First-principles data

Calculations on the etch step (*O)2SiF2 + HF(g) + MeOH(g) → (*O)SiF3 + *OH + CH3OH(g) (HF breaking the Si-O back bond, with MeOH as the proton's relay; once the site has reacted with 1 HF) on SiO2 (amorphous, OH surface density 4.1/nm²) (reacting Si: initial d(Si-F) = 1.57, 1.58 Å, d(Si-O) = 1.60, 1.61 Å, 1.61 Å bond broken, 1.45 nm² supercell) with transition-state theory on rev-vdW-DF2//r2SCAN+rVV10 (remark: r2SCAN+rVV10 missed its lab check on barriers; a higher saddle may lie on the way; one patch of a glass that a learned potential made; one site of one small amorphous model; the products lie above the transition state; the surface is metastable, as it has a lower form) yield a log10(k/s⁻¹) for barrier crossing from the adsorbed state at 25 °C of 1.3, a log10(k/s⁻¹) for barrier crossing from the adsorbed state at 250 °C of 5.7 and a log10(k/s⁻¹) for barrier crossing from the adsorbed state at 600 °C of 8.0.